## B₃PN₂ (Cmcm, No. 63)
r²SCAN+rVV10 results
remark: doubtful: the cell and its end members may not have kept one structure
mixing energy relative to BN and BP in the P63/mmc structure: 280.5 meV per atom